DFT-PBEsol gives In substituting for Fe in Rb3FeO3 (space group C2/m) (1 in 4) a net spin magnetic moment per cell of 5 μB and a largest single-site spin moment (m_max) of 3.516 μB. DFT (r2SCAN) gives the (010) surface of RbAu2PSe4 (space group I222) (12.0 Å film) a surface formation energy of 0.11 J/m^2. hybrid DFT (HSE06) gives Ga substituting for Pd (site 2 of 2) in Pd2Al (space group Pnma) (1 in 16) a D(E) averaged from about 0.4 eV below to about 0.4 eV above EF of 0.203 states/eV per atom. DFT-PBEsol predicts that a (110)-oriented surface of tetragonal AlMo4Nb5 (space group #123) (9.1-Å-thick slab) has a D(E) averaged from about 0.2 eV below to about 0.2 eV above EF of 0.873 states/eV per atom. DFT-PBEsol gives a (101)-oriented surface of tetragonal Mn5Ta4V (space group #123) (5.9-Å-thick slab) a D(E) averaged from about 0.2 eV below to about 0.2 eV above EF of 0.988 states/eV per atom. r²SCAN+SOC gives the (010) surface of Ga2PAs (space group P21/m) (13.7 Å film) a valence band maximum below the vacuum level of 5.06 eV. MS-PBEl predicts that a (110)-oriented surface of cubic Ba2P (space group #227) (11.6-Å-thick slab) has a work function of 2.03 eV. DFT (r2SCAN) predicts that Au(V) in C15 Laves phase TaV2 (sublattice concentration 1/16) has a D(E) averaged from about 0.4 eV below to about 0.4 eV above EF of 0.688 states/eV per atom. HSE06+D3(BJ) gives trigonal ordered ZrPtS0.5Se3.5 (space group #156) a D(E) averaged from about 0.4 eV below to about 0.4 eV above EF of 0.110 states/eV per atom. r²SCAN+D3(BJ)-ATM+SOC predicts that Sn3S5Se (space group P31m) has an effective mass of electrons of 0.45 m0. DFT (r2SCAN) predicts that Si(B) (site 2 of 2) in monoclinic B4Ba5F2O10 (space group #15) (sublattice concentration 1/8) (remark: doubtful: the cell isn't fully relaxed) has a net spin magnetic moment per cell of 1 μB and a largest single-site spin moment (m_max) of 0.090 μB. DFT-PBEsol gives orthorhombic O3Sr (space group #41) a volume of 14.1 Å3/atom. BEEF-vdW gives B(C) in rhombohedral CHf2Sb (space group #166) (sublattice concentration 1/7) (remark: doubtful: it includes the strain energy of another functional's geometry) an energy of substitution of 0.45 eV. SevenNet-0+D3(BJ) (machine-learned potential) gives Pb(In) (site 2 of 3) in monoclinic BiIn3Se6 (space group #11) (sublattice concentration 1/12) an energy of substitution of 0.54 eV. DFT (r2SCAN) gives orthorhombic AlPd5Sc2 (space group #55) a D(E) averaged from about 0.4 eV below to about 0.4 eV above EF of 0.508 states/eV per atom. MACE-MPA-0 (machine-learned potential) gives rhombohedral AgCu5Ni (space group #160) a volume of 12.8 Å3/atom. DFT (r2SCAN) predicts that Ru substituting for Pt (site 3 of 3) in PtS (space group P42/m) (6.25% Ru) has a lattice constant a of 6.425 angstrom, a unit-cell parameter c of 6.654 angstrom, an average bond length at the dopant site (4 nearest neighbors) of 2.360 angstrom and a relative variation of the volume per atom of -0.218 %. mTASK gives H(i)^× in tetragonal IrNb2Rh (space group #123) (32-atom supercell) a D(E) averaged from about 0.4 eV below to about 0.4 eV above EF of 0.694 states/eV per atom. hybrid DFT (HSE06) predicts that Au(Ag) (next to 10 Ag and 2 Pd) in trigonal Ag7Pd2 (space group #162) (sublattice concentration 1/21) (remark: doubtful: it includes the strain energy of another functional's geometry) has an energy of substitution of -0.17 eV. PET-OMAD-S (machine-learned potential) predicts that Ru4Pd4SbAs3 (space group P-43m) has a vt (polycrystal) of 2.424 km s⁻¹ and a Debye temperature ΘD from the average sound velocity of 320.5 K. hybrid DFT (HSE06) predicts that As substituting for In in Ti2InN (space group P63/mmc) (12.5% As) (remark: doubtful: the cell isn't fully relaxed) has a D(E) averaged from about 0.4 eV below to about 0.4 eV above EF of 0.388 states/eV per atom. DFT (r2SCAN) gives a (010)-oriented surface of monoclinic Ba4Ca2Sr3 (space group #12) (13.3-Å-thick slab) a mean nearest-neighbour distance of 4.035 angstrom, a slab thickness d between the centres of the outermost atoms of 10.37 angstrom and a shortest interatomic distance d_min of 3.907 angstrom. DFT-PBEsol predicts that a (010)-oriented surface of monoclinic ordered Ga0.6Al0.4P0.4Sb0.6 (space group #8) (8.3-Å-thick slab) has a valence band maximum below the vacuum level of 4.94 eV. r²SCAN+D3(BJ) gives trigonal ordered SnW0.5Mo0.5S4 (space group #156) a lattice constant a of 3.370 angstrom and a unit-cell parameter c of 24.56 angstrom.